Calculated properties

Sc2O2S [P63/mmc], +1.5% uniaxial strain along [1-100] by PBEsol => directionally averaged hole effective mass (harmonic mean) 0.804 mₑ, energy relative to the unstrained structure 1.458 meV atom⁻¹, tension-positive uniaxial stress 2.502 GPa
AlAuSe2, free-standing 2D crystal, in-plane ε_xx = ε_yy = +1.5% by PBE (remark: without LO-TO splitting) => highest phonon wavenumber at q = 0 (without LO–TO splitting) 385 cm⁻¹
Ti3GeO8 [Pm], +1% uniaxial strain along [010] by PET-OMAD-S (machine-learned potential) => energy relative to the unstrained structure 0.681 meV atom⁻¹, tension-positive uniaxial stress 1.443 GPa
PdTiZr2Si4 [Pm], (001) biaxial strain, ε_∥ = -3.6%, ε_⊥ = 0 by PBEsol => D(E) averaged from about 0.2 eV below to about 0.2 eV above E_F 0.574 states/eV per atom